compound  space group  theory  N(E) within ~0.2 eV of EF [states/eV per atom]  modulus of rigidity (Hill average) [GPa]  Young's modulus E in the Hill approximation [GPa]  elastic stiffness constant C11 [GPa]  elastic stiffness constant C12 [GPa]  elastic stiffness constant C13 [GPa]
Sc2Rh4GaAl  P4/mmm  DFT-PBEsol  0.130  92.34  237.2  306.3  121.5  121.8